transition-state theory on r2SCAN+rVV10 predicts that the reaction [C12H28NSi]* + MoCl5 → Cl* + [C12H28NSi]MoCl4* at a full inhibitor layer of (dimethylamino)dimethyl(octyl)silane (bound by SiMe2(nOct)(NMe2) → SiC12H28N* + ½ H2; 2.6 per nm²) on clean Mo(110) surface (1.54 nm² cell, gas at 10 Pa) (remark: not checked against measurements; each molecule is taken to wait as the bound ion; from a constrained structure, not a true saddle; the adsorbed precursor is ionized, so this holds only at about one per cell; the top may be a constrained point on the way into the layer; with estimated vibrations) has a log10 of the prefactor of the reaction from the adsorbed state in s⁻¹ (400 °C) of 12.2 and a log10 of the rate constant of the reaction from the adsorbed state in s⁻¹ (400 °C) of 0.1.